With r²SCAN+rVV10, we obtain for IrMo3Te5 [No. 2] a density of 7.55 g/cm³, an energy above competing phases of 30 meV/atom, a cohesive energy of 4.52 eV/atom and a states at Fermi level of 0.26 per eV per atom.

With r²SCAN+rVV10, we obtain for copper(II) selenide (CuSe) [No. 216] a density of 5.96 g/cm³, a cohesive energy of 3.59 eV/atom and a states at Fermi level of 0.791 per eV per atom. Measurements on CuSe (P63/mmc) find a density of 6 g/cm³ and a cohesive energy of 603 kJ/mol, or 3.12 eV per atom (heats of formation).

With r²SCAN+U, we obtain for Al2WO6 [No. 162] a volume of 9.3 Å³/atom.

Calculations on ThCuAsSe [No. 14] with r2SCAN yield a volume of 22.0 Å³/atom.

With r2SCAN, we obtain for the (110) NaBaAlTeO6 surface [No. 216] an ionization energy of 6.28 eV.

Calculations on the (011) Ni12Ga7GeAs4 surface [No. 1] (no spin) with r2SCAN yield a surface energy of 1.46 J/m2.

Calculations on Al3SbAs2 [Imm2] with r²SCAN+rVV10 yield a net magnetic moment of 0.00 μB/atom.

With r2SCAN, we obtain for V2RuRhAs2 [P-4m2] a shear modulus of 52 GPa and a Young's modulus of 142 GPa.

Calculations on CsK2LiGe4 [No. 62] with r2SCAN yield a volume of 31.3 Å³/atom.

With r2SCAN, we obtain for Mn5Pd4Sn3 [No. 139] a theoretical band gap of 0.00 eV.

Calculations on Sn7Se50 [No. 1] (no spin) with r²SCAN+rVV10 yield a volume of 27.9 Å³/atom.

Calculations on Na3VO4 [P63mc] with r2SCAN yield a net magnetic moment of 0.00 μB/atom.